When P63mc CdS(0001)B contacted by P63/mmc Cr2AlC(0001), fit 2 is calculated with r²SCAN+rVV10 with HSE06 band edges (remark: this method failed a lab check: a barrier's change between two metals on one substrate), the electron barrier height is 0.146 eV and the hole barrier height is 2.05 eV. We ran r²SCAN+rVV10 with HSE06 band edges on Pa-3 PdAs2(110) on Pn-3m Ag2O(110) (remark: this method failed a lab check: a barrier's change between two metals on one substrate) and found that its electron barrier height is 0.175 eV and its hole barrier height is 0.856 eV. We ran r²SCAN+rVV10 with HSE06 band edges on Cmc21 BaMgF4(010) contacted by R-3m Bi(0001) (remark: this method failed a lab check: a barrier's change between two metals on one substrate) and found that its electron barrier height is 3.68 eV and its hole barrier height is 5.79 eV. When the amorphous Si0.8Al0.2O1.9/GaN heterojunction is calculated with r²SCAN with hybrid band edges (remark: a learned potential made the glass; this method failed a lab check: barrier for electrons), the conduction-edge offset (barrier for electrons) is 3.69 eV. We ran r²SCAN+rVV10 with HSE06 band edges on Cmcm Ca3VN3(010) contacted by P63/mmc C(0001) (remark: this method failed a lab check: a barrier's change between two metals on one substrate) and found that its electron barrier height is 1.39 eV and its hole barrier height is 0.514 eV. When Pnma CuSbS2(001) contacted by Pm-3m AuZn(100) is calculated with r²SCAN+rVV10 with HSE06 band edges (remark: this method failed a lab check: a barrier's change between two metals on one substrate), the electron barrier height is 0.823 eV and the hole barrier height is 0.816 eV. We ran r²SCAN+rVV10 with HSE06 band edges on Pmn21 AgCd2GaS4(100) contacted by Fm-3m TiN(100) (remark: this method failed a lab check: a barrier's change between two metals on one substrate) and found that its electron barrier height is 0.836 eV and its hole barrier height is 1.39 eV. When Pm-3m SmRh(111) on P21 Te2O5(10-1), fit 2 is calculated with r²SCAN+rVV10 with HSE06 band edges (remark: this method failed a lab check: a barrier's change between two metals on one substrate; 4f levels left out), the electron barrier height is 0.252 eV and the hole barrier height is 3.08 eV. When Y5Ge3 on Si(111) is calculated with r²SCAN with HSE06 band edges, the electron barrier height is 0.335 eV and the hole barrier height is 0.784 eV. When Pmn21 Cu2HgSiS4(010) contacted by P6/mmm VB2(10-11), fit 2 is calculated with r²SCAN+rVV10 with HSE06 band edges (remark: this method failed a lab check: a barrier's change between two metals on one substrate), the electron barrier height is 0.722 eV and the hole barrier height is 0.918 eV. When R-3m CaCN2(01-12) contacted by Im-3m Na(110) is calculated with r²SCAN+rVV10 with HSE06 band edges (remark: this method failed a lab check: a barrier's change between two metals on one substrate), the electron barrier height is 1.54 eV and the hole barrier height is 3.31 eV. We ran r²SCAN+rVV10 with HSE06 band edges on P42/nmc HfO2(100) contacted by Fm-3m PtSn2(110) (remark: this method failed a lab check: a barrier's change between two metals on one substrate) and found that its electron barrier height is 2.66 eV and its hole barrier height is 3.64 eV.